According to DFT (r2SCAN), Pt₂AuB (R3m, no. 160) has an ε_2^inter(0.5 eV) of 11, an ε_2^inter(0.75 eV) of 26, an ε_2^inter(1 eV) of 28, an ε_2^inter(1.25 eV) of 27, an ε_2^inter(1.5 eV) of 27 and an ε_2^inter(2 eV) of 20.
According to DFT (r2SCAN), MgIn₆Sn₂ (P3̄m1, no. 164) has an ε_2^inter(3 eV) of 5.9 and an ε_2^inter(5 eV) of 1.2.
At the DFT (r2SCAN) level, CaRhCuGe₂ (I4̄m2, no. 119) shows an ε_2^inter(0.5 eV) of 62, an ε_2^inter(0.75 eV) of 46, an ε_2^inter(1 eV) of 28, an ε_2^inter(1.25 eV) of 14, an ε_2^inter(1.5 eV) of 11 and an ε_2^inter(2 eV) of 6.2.
According to r2SCAN+rVV10, La₄ScTe₅ (I4/mmm, no. 139) has an ε_2^inter(0.5 eV) of 55, an ε_2^inter(0.75 eV) of 14, an ε_2^inter(1 eV) of 6.8, an ε_2^inter(1.25 eV) of 4.3, an ε_2^inter(1.5 eV) of 3.5 and an ε_2^inter(2 eV) of 3.2.
At the DFT (r2SCAN) level, TiTaAuC (R3m) shows an ε_2^inter(3 eV) of 16 and an ε_2^inter(5 eV) of 8.3.
At the DFT (r2SCAN) level, Ti₃Zn₄Al₂ (C2/m, no. 12) shows an ε_2^inter(3 eV) of 11 and an ε_2^inter(5 eV) of 23.
At the DFT (r2SCAN) level, Y3Mg3IrCu2 (P-62m) shows an ε_2^inter(0.5 eV) of 77, an ε_2^inter(0.75 eV) of 57, an ε_2^inter(1 eV) of 32, an ε_2^inter(1.25 eV) of 25, an ε_2^inter(1.5 eV) of 18 and an ε_2^inter(2 eV) of 14.
According to DFT (r2SCAN), Sr₆In₅Al (Cmmm, no. 65) has an ε_2^inter(3 eV) of 5.0 and an ε_2^inter(5 eV) of 4.8.